* TiCrAs [P-62m], (11-21) surface: r²SCAN (remark: on the CrAs side of (11−21), next to Cr and Ti) energy barrier for N$_{2}$ dissociation from the molecularly adsorbed state (r²SCAN) 0.90 eV, N$_{2}$ dissociated-state energy with the fragments next to each other (r2SCAN meta-GGA) -4.42 eV, transition-state (TS) energy for N$_{2}$ splitting at the r2SCAN level -1.022 eV